First-principles data

At the r2SCAN level, Rh₂Mg₄Sr (P4₂/mnm, tetragonal) shows a states at the Fermi level per eV per atom of its element (Sr 4d) of 0.33 and a states at the Fermi level per eV per atom of its element (Rh 4d) of 0.36. At the HSE06 level, PtRb₃P₂ (C2/c, monoclinic) shows a calculated band gap with spin-orbit coupling of 0.00 eV. At the r2SCAN level, PtNi₂Mo (Pnma, orthorhombic) shows a reflectance (450 nm) of 66 %, a reflectance (550 nm) of 65 %, a reflectance (633 nm) of 65 % and a reflectance (650 nm) of 65 %. According to r2SCAN+rVV10, Cs2Sc2Sb2S (I4/mmm) has an interband ε2 (3 eV) of 7.5 and an interband ε2 (5 eV) of 5.9. At the r2SCAN level, Ag4InSn (F-43m) shows a volume of 20.2 Å³ per atom. According to r2SCAN+rVV10, AuNa₂Rb₃Sb₂ (R3̄m, rhombohedral) has a mean electron mass of 0.23 electron masses. At the r2SCAN+U level, CoLa₂BaO₅ (Immm, orthorhombic) shows a net moment of 0.00 μB per atom. According to r2SCAN, ZnRh₂Ni (Cm, monoclinic) has an energy of formation of -0.13 eV per atom. According to r2SCAN+U, Mo₂ZnBa₃O₉ (C2, monoclinic) has a Curie Weiss temperature of 25 K. According to r2SCAN, V₂Mg₂BaO₈ (I4₁/acd, tetragonal) has a r2SCAN gap without the coupling of 4.00 eV. At the r2SCAN+rVV10 level, Sc(IO3)3 (R-3) shows a hole mass (in the ab plane) of 8.1 m_e and a hole mass (along c) of 6.3 m_e. According to r2SCAN, Ga₂LaCa (Amm2, orthorhombic) has a bulk modulus of 47 GPa.